Computed values

interface between crystalline NbAlC$_2$ and amorphous alumina, with 4.5 O/nm² at the interface; r²SCAN with HSE06 band edges (remark: a learned potential made the glass; doubtful); hole Schottky barrier 4.395 eV
phase III potassium nitrate (11$\bar{2}$0) on hexagonal molybdenum disulfide (0001); r²SCAN+rVV10; work of separation 0.22 J/m²; minimum distance across the interface d$_{min}$ 3.06 angstrom; interfacial dipole shift -0.04 eV
tetragonal strontium peroxide (001) on cubic Ca$_3$SnO (100); r²SCAN+rVV10; work of separation 0.69 J/m²; minimum distance across the interface d$_{min}$ 2.28 angstrom; interfacial dipole shift -0.11 eV
cubic cadmium selenide (110)/cubic germanium telluride (100); r²SCAN+rVV10 with HSE06 band edges; hole barrier from CdSe into GeTe -1.56 eV; electron barrier from GeTe into CdSe -0.45 eV